## Zr2N [P-3m1], neutral Zr vacancy, 27-atom cell
r²SCAN results
mean outward shift of the defect site's first shell of neighbours: 0.154 Å
largest shift of a host atom: 0.154 Å